First-principles data

[r2SCAN] Fe-Ni compound Fe2Ni3, slab cut parallel to the (001) plane, slab thickness ca. 13 Å, Miller indices {110} referred to the underlying cubic lattice: electronic density of states near the Fermi level (within about 0.2 eV) = 0.788 states/eV per atom, near-EF spin polarization = -59.57 %, maximum site-projected spin moment = 2.993 Bohr magnetons